DFT results

## Sc<sub>2</sub>BiFeO<sub>6</sub> [Cm], biaxial ε<sub>∥</sub> = +1%, (001) plane
PBEsol results
lattice parameter along the a axis: 8.493 Å
unit-cell edge length b: 6.061 Å
cell parameter along the c axis: 6.703 Å
D<sub>calc</sub>: 4.338 g cm⁻³
mean distance to the closest neighbouring atom: 1.939 Å
minimum distance from Sc to its nearest neighbors: 1.951 Å

## MoSi2-type Au<sub>2</sub>Al
r²SCAN results
lattice parameter along the a axis: 3.334 Å
D<sub>calc</sub>: 14.24 g cm⁻³
mean distance to the closest neighbouring atom: 2.730 Å

## AlB2-type molybdenum diboride, biaxial ε<sub>∥</sub> = -1%, (0001) plane
PBEsol results
lattice parameter along the a axis: 2.986 Å
cell parameter along the c axis: 3.319 Å
D<sub>calc</sub>: 7.615 g cm⁻³
mean distance to the closest neighbouring atom: 1.947 Å
minimum distance from B to its nearest neighbors: 1.724 Å
longest B bond length in the first coordination shell: 1.724 Å
experiment: unstrained MoB2 (AlB2 type, P6/mmm): a = 3.05, c = 3.113 Å (high-temperature form); unstrained MoB2 (hexagonal, P6/mmm): density 7.78 g/cm³ (theoretical density)

## Cr<sub>2</sub>NiCAs [Amm2]
PBE results
lattice parameter along the a axis: 7.350 Å
unit-cell edge length b: 2.926 Å
cell parameter along the c axis: 10.48 Å

## ordered Zr<sub>0.5</sub>Hf<sub>0.5</sub>O<sub>2</sub> [P-4m2], at p = 12 GPa
PBE results
lattice parameter along the a axis: 3.550 Å
cell parameter along the c axis: 5.101 Å
D<sub>calc</sub>: 8.618 g cm⁻³
mean distance to the closest neighbouring atom: 2.068 Å
minimum distance from Zr to its nearest neighbors: 2.074 Å
longest Zr bond length in the first coordination shell: 2.074 Å

## Ge2BiSbTe5 [R3m]
rev-vdW-DF2 results
lattice parameter along the a axis: 4.260 Å
cell parameter along the c axis: 53.64 Å
D<sub>calc</sub>: 6.582 g cm⁻³
mean distance to the closest neighbouring atom: 2.973 Å
minimum distance from Ge to its nearest neighbors: 2.839 Å
longest Ge bond length in the first coordination shell: 2.848 Å

## TiHf<sub>2</sub>NbSi<sub>4</sub> [Pmmm]
PBEsol results
lattice parameter along the a axis: 3.709 Å
unit-cell edge length b: 4.539 Å
cell parameter along the c axis: 7.550 Å
D<sub>calc</sub>: 7.971 g cm⁻³
mean distance to the closest neighbouring atom: 2.619 Å
minimum distance from Si to its nearest neighbors: 2.579 Å

## chalcopyrite magnesium germanium diarsenide
r²SCAN results
lattice parameter along the a axis: 5.957 Å
cell parameter along the c axis: 11.11 Å
D<sub>calc</sub>: 4.158 g cm⁻³
mean distance to the closest neighbouring atom: 2.482 Å

## ordered Cd<sub>0.5</sub>Hg<sub>0.5</sub>Te [P-4m2]
PBEsol results
lattice parameter along the a axis: 4.607 Å
cell parameter along the c axis: 6.488 Å
D<sub>calc</sub>: 6.851 g cm⁻³
mean distance to the closest neighbouring atom: 2.815 Å
minimum distance from Hg to its nearest neighbors: 2.822 Å
longest Hg bond length in the first coordination shell: 2.822 Å

## PbSn<sub>9</sub> [C2]
PBEsol results
lattice parameter along the a axis: 10.44 Å
unit-cell edge length b: 8.366 Å
cell parameter along the c axis: 6.274 Å
D<sub>calc</sub>: 7.749 g cm⁻³
mean distance to the closest neighbouring atom: 3.018 Å
β angle of the conventional unit cell: 93.82 degrees

## YScGaN<sub>3</sub> [P3m1]
LDA results
lattice parameter along the a axis: 3.207 Å
cell parameter along the c axis: 7.628 Å
D<sub>calc</sub>: 6.002 g cm⁻³
mean distance to the closest neighbouring atom: 2.220 Å

## Zr<sub>3</sub>CoAl<sub>2</sub>B [Fd-3m]
PBE results
lattice parameter along the a axis: 12.29 Å

## CoNi2Si6 [Immm], +1% uniaxial strain along [010]
r²SCAN results
lattice parameter along the a axis: 3.765 Å
unit-cell edge length b: 5.387 Å
cell parameter along the c axis: 11.30 Å
D<sub>calc</sub>: 4.997 g cm⁻³
mean distance to the closest neighbouring atom: 2.303 Å
minimum distance from Co to its nearest neighbors: 2.295 Å

## CdMnSSe [R3m], biaxial ε<sub>∥</sub> = -2%, (0001) plane
PBEsol results
lattice parameter along the a axis: 3.702 Å
cell parameter along the c axis: 19.09 Å
D<sub>calc</sub>: 6.121 g cm⁻³
mean distance to the closest neighbouring atom: 2.605 Å
minimum distance from S to its nearest neighbors: 2.540 Å
longest S bond length in the first coordination shell: 2.706 Å

## Al<sub>3</sub>B<sub>3</sub>N<sub>5</sub>P [P3m1]
rev-vdW-DF2 results
remark: doubtful: the cell's symmetry or starting geometry may have kept it from a lower structure
lattice parameter along the a axis: 2.984 Å
cell parameter along the c axis: 19.00 Å
D<sub>calc</sub>: 2.429 g cm⁻³
mean distance to the closest neighbouring atom: 1.728 Å

## Ge<sub>2</sub>ScGaS<sub>5</sub> [P3m1]
rev-vdW-DF2 results
lattice parameter along the a axis: 3.712 Å
cell parameter along the c axis: 15.02 Å
D<sub>calc</sub>: 3.893 g cm⁻³
mean distance to the closest neighbouring atom: 2.554 Å
minimum distance from Sc to its nearest neighbors: 2.481 Å
longest Sc bond length in the first coordination shell: 2.716 Å